Calculated properties

AM05 predicts that orthorhombic Ir₅Al₆ (space group Immm, no. 71) has an average DOS within approximately ±0.4 eV of the Fermi level of 0.259 states/eV per atom.
DFT (PBEsol) predicts that rhombohedral LaGaB₂O₆ (space group R-3, no. 148) has an average volume per atom of 10.9 Å^3/atom.
DFT (PBEsol) predicts that LaSO (space group Cmce) (-2.4% biaxial strain in the (010) plane) has a me* of 0.64 m₀.
r2SCAN meta-GGA gives monoclinic MnFe₂PtPd₂ (space group C2/m, no. 12) (at the lattice parameters of MnFe₂PtNi₂) an average DOS within approximately ±0.2 eV of the Fermi level of 0.507 states/eV per atom, a spin polarization around the Fermi energy of -45.69 % and a max. atomic spin moment ms of 3.786 μ_B.
rVV10 predicts that C10H4N4S4 (space group P21/c) (remark: without LO-TO splitting) has a top zone-centre optical mode of 3159 cm⁻¹.
DFT (PBEsol) predicts that orthorhombic TaFe₂B₄ (space group Immm, no. 71) has a crystallographic density Dx of 9.512 g/cc, an average nearest-neighbor distance of 1.932 angstrom, a unit-cell edge length a of 2.986 angstrom, a unit-cell parameter b of 3.142 angstrom, a cell parameter along the c axis of 12.50 angstrom and a mean distance between the iron site and the 7 closest atoms of 2.150 angstrom.
r2SCAN-L predicts that monoclinic Pb₂Cd₄Se₃Te₃ (space group Cm, no. 8) has a me* of 0.38 m₀.
r2SCAN+SOC predicts that monoclinic LiLu₂NbO₆ (space group P2₁/c, no. 14) ((010) plane strained biaxially by -1.6%) has a me* of 1.25 m₀.
DFT (PBEsol) predicts that inverse perovskite Sr₃GeO (space group Pnma, no. 62) (+2.4% axial strain along [010] at fixed cross-section) has a calculated lowest direct band-gap energy E_dir of 0.236 eV.
PBEsol+SOC predicts that tetragonal Mn₂PtPdNi₂ (space group P4/mmm, no. 123) has an average DOS within approximately ±0.2 eV of the Fermi level of 1.027 states/eV per atom, a max. atomic spin moment ms of 3.557 μ_B and a magnitude of the largest atomic orbital magnetic moment of 0.041 μ_B.
DFT-LDA gives tetragonal Ta₃Nb₄ (space group I4/mmm, no. 139) (remark: doubtful: it includes the strain energy of another functional's geometry) a heat of formation of 0.00 eV per atom.
HSE06 hybrid DFT gives NiSn (space group C2/m) an average DOS within approximately ±0.2 eV of the Fermi level of 0.234 states/eV per atom.
rVV10 gives triclinic C₁₂H₁₀Br₂CdN₂O₄ (space group P-1, no. 2) (remark: without LO-TO splitting) a top zone-centre optical mode of 3123 cm⁻¹.
PET-OMat-S (machine-learned potential) gives monoclinic ordered Ta₀.₈₇₅Nb₀.₁₂₅ (space group C2/m, no. 12) a heat of formation of 0.00 eV per atom.
rVV10 predicts that Kr (space group P63/mmc) (+1% uniaxial strain along [1-100]) has a frequency of the lowest Γ-point optical mode (negative values denote imaginary frequencies) of 26.06 cm⁻¹.
HSE06 hybrid DFT gives tetragonal MgMnCu₂N (space group P4/mmm, no. 123) (remark: not the ground state) an average DOS within approximately ±0.2 eV of the Fermi level of 0.195 states/eV per atom, a spin polarization around the Fermi energy of -9.27 % and a max. atomic spin moment ms of 3.559 μ_B.